Computed values

Crystal	Case	Method	Density of electronic states g(E) within roughly 0.2 eV on either side of the Fermi level [states/eV per atom]	Mean carrier speed at the Fermi energy [10⁵ m/s]	E_strain [meV/atom]	Mean in-plane stress σ∥ (positive = tensile) [GPa]
D022 Pd3In	+2% biaxial strain in the (110) plane	DFT-r2SCAN	0.393	6.819	8.131	3.978